| Compound | Space group | Case | Theory | Remark | Result |
|---|---|---|---|---|---|
| film of rhombohedral BiI₃(0001) on rhombohedral SbI₃(0001) | - | - | r²SCAN+rVV10 with HSE06 band edges | - | E_v(film) - E_v(substrate) -0.418 eV; E_c(film) - E_c(substrate) -0.605 eV |
| Fm-3m KCl(110) on R-3m CsICl2(01-12), fit 2 | - | - | r²SCAN+rVV10 | - | ideal work of separation 0.296 J/m^2; minimum atom–atom distance between film and substrate 2.87 Å; interface dipole potential -0.763 eV |
| cubic HfMo₂(110)/cubic MgO(100) | - | - | r²SCAN+rVV10 | this method failed a lab check: work of separation | ideal work of separation 1.53 J/m^2 |
| ZnS(110) covered by Y₃Si₅ | - | - | r²SCAN with HSE06 band edges | this method failed a lab check: a barrier's change between two contacts on one III–V crystal; this method failed a lab check: a barrier's change between two nitrides or other such compounds on Si or Ge | barrier height Φ_Bn 1.15 eV; barrier height Φ_Bp 2.21 eV |
| Fm-3m RbF(100) on I41/amd TaBO4(110) | - | - | r²SCAN+rVV10 with HSE06 band edges | - | E_v(film) - E_v(substrate) -1.05 eV; E_c(film) - E_c(substrate) 1.40 eV |
| HfPt on amorphous ZrO2 | - | - | r2SCAN | a learned potential made the glass; this method failed a lab check: effective work function on HfO₂ | WF_eff 3.75 eV |
| cubic Co₂FeSi(110)/cubic CdF₂(110), coincidence cell 2 | - | - | r²SCAN+rVV10 | - | minimum atom–atom distance between film and substrate 1.98 Å; interface dipole potential 0.367 eV |
| trigonal Ta₂C(0001)/hexagonal AlN(11-20), coincidence cell 4 | - | - | r²SCAN+rVV10 | - | minimum atom–atom distance between film and substrate 2.22 Å; interface dipole potential 1.66 eV |
| Cd₉O₂S₇ | P2₁, No. 4 | - | HSE06 with spin-orbit coupling where it matters, at 300 K | - | density of states effective mass for electrons m_de with the HSE06 hybrid functional 0.17 m_e |
| zirconium phosphide (Zr₃P) | Pnma, No. 62 | (111) surface | PBEsol | - | workfunction 3.34 eV |
| film of trigonal MgI₂(0001) on hexagonal Sc₂O₂S(0001) | - | - | r²SCAN+rVV10 with HSE06 band edges | - | E_v(film) - E_v(substrate) -0.778 eV; E_c(film) - E_c(substrate) 0.118 eV |
| tetragonal CaMoO₄(001)/orthorhombic GeAsSe(001) | - | - | r²SCAN+rVV10 | - | ideal work of separation 0.332 J/m^2; minimum atom–atom distance between film and substrate 3.09 Å; interface dipole potential 0.210 eV |
| P-6m2 NbN(10-10) on F-43m GaN(100) | - | - | r²SCAN+rVV10 with HSE06 band edges | this method failed a lab check: a barrier's change between two metals on one substrate | barrier height Φ_Bn 2.33 eV; barrier height Φ_Bp 0.672 eV |
| Pt(001) on a KMgF₃(110) substrate | - | - | r²SCAN+rVV10 | - | interfacial distance 2.13 Å |
| strontium aluminum oxide (Sr₃Al₂O₆) | I4/mmm, No. 139 | - | r2SCAN | - | net magnetic moment μ 0.00 μ_B/atom |
| cubic KMgF₃(100)/tetragonal BaSrTi₂O₆(110) [perovskite (100)] | - | - | r²SCAN+rVV10 | - | ideal work of separation 1.87 J/m^2; minimum atom–atom distance between film and substrate 2.00 Å; interface dipole potential 1.31 eV |
| a-HfO₂ with an AuW overlayer | - | - | r2SCAN | a learned potential made the glass | separated-electrode WF 4.58 eV; work of separation with slabs frozen at the interface geometry 0.936 J/m^2 |
| trigonal TiS₂(0001)/monoclinic MnPS₃(001) | - | - | r²SCAN+rVV10 | - | ideal work of separation 0.315 J/m^2; minimum atom–atom distance between film and substrate 3.63 Å; interface dipole potential 0.248 eV |
| tetragonal SnO₂(100)/cubic CsPbF₃(100) | - | - | r²SCAN+rVV10 | - | ideal work of separation 0.528 J/m^2; minimum atom–atom distance between film and substrate 2.05 Å; interface dipole potential 1.95 eV |
| CdSe(0001) covered by Mo | - | - | r2SCAN | - | energy per unit interface area 1.17 J/m^2 |
| Tb3Zn2Ga | P-3m1 | - | r2SCAN | - | mean atomic volume 22.7 Å³ per atom |
| cubic K₂PtCl₆(100)/cubic Tl₂PtCl₆(100), coincidence cell 3 | - | - | r²SCAN+rVV10 | - | ideal work of separation 0.599 J/m^2; minimum atom–atom distance between film and substrate 3.41 Å; interface dipole potential -0.767 eV |
| cubic NiO(100)/cubic CrN(100) | - | - | r²SCAN+rVV10 | - | ideal work of separation 3.30 J/m^2; minimum atom–atom distance between film and substrate 2.07 Å; interface dipole potential -0.457 eV |
| P63/mmc WSe2(0001) on R-3m RbLaO2(0001) | - | - | r²SCAN+rVV10 | - | ideal work of separation 0.246 J/m^2; minimum atom–atom distance between film and substrate 3.43 Å; interface dipole potential 2.22 eV |